DFT results

DFT (LDA) gives Sc2MnCo2Sn (P-3m1) a magnetization M of 0.57 μB per atom.
DFT-PBEsol gives Ba3Ti2S6 (#139) a magnetization M of 0.03 μB per atom.
r²SCAN+rVV10 predicts that ScAuCo4 (#216) has a magnetization M of 1.06 μB per atom.
BLYP gives MnFeZn4 (#123) a magnetization M of 0.86 μB per atom.